crystal  case  method  remark  density of states within about 0.2 eV of the Fermi energy [states/eV per atom]
A15 AuV3  -2.4% (001) biaxial strain  HSE06  doubtful: the average over energy may be far from the value at the Fermi level itself, and can even change the other way  0.773